| crystal | symmetry | case | theory | result |
|---|---|---|---|---|
| monoclinic HfO2 | P2_1/c | (W_{Hf}–V_{O}) defect complex, 0 charge state, total spin 1, O site with 4 bonds to Hf averaging 2.20 Å, approximate point group C1 | PBEsol on HSE06 geometries | total hafnium spin population 0.10 electrons; total oxygen spin population 0.48 electrons; total tungsten spin population 1.43 electrons |
| HfSiO4 | I4_1/amd | (N_{O}–P_{Si}) defect complex, +1 charge state, S = 1/2, symmetry close to Cs | r2SCAN on HSE06 geometries | total hafnium spin population -0.02 electrons; total nitrogen spin population 0.81 electrons; total oxygen spin population 0.20 electrons; total phosphorus spin population 0.01 electrons; total silicon spin population 0.00 electrons |